formula; symmetry; case; functional; remark; result; observed
Mg6BeSe3Te4; R3m, No. 160; -; DFT-HSE06; -; volume 28.8 Å³ per atom; -
Ca2SiF8; C2/m; -; DFT-r2SCAN; -; computed lowest direct bandgap 8.202 eV; -
SbO2At; Cmcm, No. 63; (001) biaxial strain, ε = -1%; HSE06+D3(BJ); -; volume 18.8 Å³ per atom; -
CuAgCdSnS4; I-4; -; DFT-r2SCAN; -; formation energy from the elements -0.51 eV per atom; -
B2Al4AsSb5; P3m1, No. 156; -; PET-OMAD-S (machine-learned potential); without LO-TO splitting; highest-frequency Γ mode without LO–TO splitting 544 cm⁻¹; -
LaCu2HgSi; I4mm, No. 107; cell parameters taken from LaZn2HgSi; DFT-r2SCAN; -; "average nearest-neighbour interatomic distance 2.617 Å; average nearest-neighbor distance at the 4-coordinate Cu site 2.543 Å"; -
Ti2NbSn; P4/mmm, No. 123; -; DFT-r2SCAN; -; "ρλ figure of merit for basal-plane transport 13.44 10⁻¹⁶ Ω m²; c-axis resistivity–mean free path product 13.85 10⁻¹⁶ Ω m²"; -
MoZn3Ga3; R-3m; -; DFT-r2SCAN; -; electronic DOS in a window of about ±0.2 eV centered on the Fermi energy 0.398 states/eV per atom; -
GaP; P4_2/mnm, No. 136; -; DFT-HSE06; -; maximum zone-centre vibrational frequency of the computational cell 401.6 cm⁻¹; -
GeSi2; P3m1; +2.4% uniaxial strain along [0001], other dimensions held; GFN1-xTB (tight binding); -; "elastic strain energy 5.806 meV/atom; tension-positive uniaxial stress 3.320 GPa"; -
BaCu2O2; I41/amd; -; DFT-r2SCAN; -; "minimum optical phonon frequency ω_min at the Γ point (imaginary modes negative) 50.02 cm⁻¹; direction-averaged optical dielectric constant 5.543; isotropically averaged refractive index n(λ → ∞) 2.354"; -
BaAu2SiSe4; I222; -; DFT-r2SCAN; -; "minimum optical phonon frequency ω_min at the Γ point (imaginary modes negative) 28.22 cm⁻¹; lattice thermal conductivity at room temperature, averaged over x, y and z 0.856 W/(m K); average κ_L at room temperature (isotopically pure) 0.867 W/(m K)"; -
Mo3NbN4; I4/mmm, No. 139; -; DFT-HSE06; -; formation energy from the elements -0.22 eV per atom; -
Ga2Te3; I41md; +0.75% biaxial strain in the (001) plane; DFT-HSE06; -; computed bandgap energy 1.75 eV; unstrained Ga2Te3 (defect zincblende, F-43m): band gap = 1.35 eV
Cd3Ag; Cmmm; -; HISS; -; volume 20.1 Å³ per atom; -
CoPdAgIn; Pmmm, No. 47; -; MACE-MPA-0 (machine-learned potential); -; "polycrystalline shear modulus in the Voigt-Reuss-Hill approximation 43.75 GPa; Young's modulus (Voigt–Reuss–Hill average) 116.5 GPa; Poisson's ratio (Voigt–Reuss–Hill average) 0.332; polycrystalline P-wave velocity 4.189 km s⁻¹; polycrystalline transverse sound velocity 2.101 km s⁻¹; Debye temperature from elastic constants 277.0 K"; -